| compound | system | method | remark | charge state of lowest formation energy over the whole Si band gap [e] |
|---|---|---|---|---|
| interstitial O near the interface of SiO2 on Si(111) | 0.7 Å into the Si from interface 1, bonded to 2 Si at charge 0, bonded to 2 Si at charge -2 | HISS | one site in one model; shallow levels aren't counted | 0.00 |
| interstitial copper near the Si4O5N2/Si(001) heterointerface | 0.0 Å into the Si from interface 2, bonded to 1 H + 1 N + 1 O + 2 Si at charge +1 | TASK | one site in one model; shallow levels aren't counted | 1 |